When a surface Si atom (bonded to 3 Si, and to Cl of the adsorbate; 0.3 Å below the adsorbate-free surface's top heavy atom) beside reacted SiMe2Cl2 (split into C2H6ClSi (on Si) and Cl (on Si)) on bare Si(100) slab with p(2×2) dimer buckling (0.85 nm⁻² coverage) is calculated with r2SCAN+rVV10 (remark: other products may be lower), the minimum Si–Si bond length is 2.36 Å, the longest Si-Si bond distance is 2.41 Å and the substrate–adsorbate bond distance d(Si–Cl) is 2.09 Å.